| Formula | System | Theory | Remark | Core-level F 1s binding energy (from the vacuum level of the adsorbate-free surface, calibrated to one measured line) [eV] |
|---|---|---|---|---|
| clean α-Al2O3(0001) | F atom (bonded to C; one of 2 alike) of intact adsorbed CHF3, θ = 0.73 nm⁻² | HSE06 ΔSCF on r2SCAN+rVV10 geometries | its lab check passed, but had no case like this | 694.41 |
| a-HfO2 functionalized with OH at 6.7 groups/nm² | F atom (bonded to W) of intact adsorbed WF6, θ = 0.84 nm⁻² | PBEsol ΔSCF on r2SCAN+rVV10 geometries | its lab check passed, but had no case like this; one small patch, and a learned potential made the glass; partly dissociated, with a bond stretched by over 18%; a bond of the surface opens | 689.09 |